Calculated properties

transition-state theory on RPBE//r2SCAN+rVV10 gives the reaction O-H* + SiH3(NSi2H6) → O-SiH3* + disilazane (first ligand exchange) on α-cristobalite SiO$_2$(101) with single silanols (one OH per surface Si) at 4.9 per nm² (surface cell area 1.63 nm²) (remark: r2SCAN+rVV10 missed its lab check on barriers) a log10 of the rate of crossing the barrier in s⁻¹ (from the gas at 1 Torr, per free site, 100 °C) of -16.7, a log10 of the rate of crossing the barrier in s⁻¹ (from the gas at 1 Torr, per free site, 200 °C) of -13.2, a log10 of the rate of crossing the barrier in s⁻¹ (from the gas at 1 Torr, per free site, 300 °C) of -11.0 and a log10 of the rate of crossing the barrier in s⁻¹ (from the gas at 1 Torr, per free site, 400 °C) of -9.3.
transition-state theory on ωB97M-V//r2SCAN+rVV10 gives the ligand transfer F* + SiCl2(CH3)2 → Cl* + SiFCl(CH3)2, which hands Cl to a top Hf atom (originally bonded to 6 F) on HfF4(100) (1.52 nm² cell) (remark: r2SCAN+rVV10 missed its lab check on barriers) a log10 of the rate of crossing the barrier in s⁻¹ (from the gas at 1 Torr, per free site, 150 °C) of -1.5, a log10 of the rate of crossing the barrier in s⁻¹ (from the gas at 1 Torr, per free site, 250 °C) of -1.2, a log10 of the rate of crossing the barrier in s⁻¹ (from the gas at 1 Torr, per free site, 350 °C) of -1.0, a log10 of the rate constant of crossing the barrier in s⁻¹ (from the adsorbed state, 150 °C) of -0.2, a log10 of the rate constant of crossing the barrier in s⁻¹ (from the adsorbed state, 250 °C) of 2.2 and a log10 of the rate constant of crossing the barrier in s⁻¹ (from the adsorbed state, 350 °C) of 3.7.